DFT results

According to Boltzmann equation in r²SCAN, perovskite CaSnO3 has an off-diagonal fraction κOD/κL at 300 K (BTE, r2SCAN) of 7.86 %, an anisotropy factor κ_lat(max)/κ_lat(min) at T = 300 K from the BTE with the r2SCAN meta-GGA of 1.07, a worst-direction phonon thermal conductivity kph at 300 K (Boltzmann transport, r2SCAN) of 6.58 W m⁻¹ K⁻¹, a r2SCAN average phonon linewidth-to-frequency ratio at 300 K of 2.0 % and a κl,avg (300 K, phonon BTE, r2SCAN) of 6.86 W m⁻¹ K⁻¹. As measured, it has a thermal conductivity of 0.0327 W/(cm K) (ceramic, 318.7 K, sample density 5.08 g/cm3, water absorption 0.57%, longitudinal heat flow).
At the Boltzmann equation in r²SCAN level, CuHg2InS4 in Pmn21 shows an off-diagonal fraction κOD/κL at 300 K (BTE, r2SCAN) of 9.91 % and an average phonon broadening relative to mode frequency at 300 K from the BTE with the r2SCAN functional of 3.66 %.
According to Boltzmann equation in r²SCAN, Sc3AsTe3 in P21/m has an off-diagonal fraction κOD/κL at 300 K (BTE, r2SCAN) of 3.08 % and an average phonon broadening relative to mode frequency at 300 K from the BTE with the r2SCAN functional of 1.23 %.
At the Boltzmann equation in r²SCAN level, Zn2Ge2As3P in C2 shows an off-diagonal fraction κOD/κL at 300 K (BTE, r2SCAN) of 0.00 %, a lattice thermal conductivity anisotropy κ_max/κ_min at 300 K (r2SCAN) of 1.07, a r2SCAN phonon thermal conductivity κph in the direction of poorest heat conduction at 300 K of 18.47 W m⁻¹ K⁻¹, a r2SCAN average phonon linewidth-to-frequency ratio at 300 K of 0.8 % and a κl,avg (300 K, phonon BTE, r2SCAN) of 19.16 W m⁻¹ K⁻¹.